Simulation summary

Task: estimate the PBEsol+DMFT result for triclinic V6W in P-1.
Answer: maximum PM-phase persistent d-shell moment 0.327 Bohr magnetons, largest instantaneous d-shell moment m_inst 1.905 Bohr magnetons and QP mass enhancement 1.312

Task: estimate the PBEsol+DMFT result for a neutral cobalt-site vacancy (V_Co) in tetragonal Fe2Co in I4/mmm (27-atom cell).
Answer: maximum PM-phase persistent d-shell moment 2.287 Bohr magnetons and largest instantaneous d-shell moment m_inst 2.631 Bohr magnetons